formula & case & theory & remark & infrared intensity (per cell, field normal to the surface) [km/mol] \\
\hline
alpha-cristobalite SiO$_2$ (101) surface carrying 4.9 × 10¹⁴ single silanols/cm² & band of the antisymmetric C-H stretch of CH3 bonded to N (the higher in wavenumber of 2 such; 6 modes per cell) at the reacting site after the step Ge-O-H* + Hf(NMe2)4 → Ge-O-Hf(NMe2)3* + HNMe2 (earlier: GeCl4 binds at O-H and loses Cl as HCl, then H2O replaces the grafted group's Cl with OH, releasing HCl (three times)), in-plane cell area of 1.6 nm² & rev-vdW-DF2 & not checked against measurements; the product may have lower forms & 22 \\